Computed values

1. Co3PdNi2 (P-6m2), (11-20) surface, 5.1 Å film: DFT-PBEsol computed energy gap 0.00 eV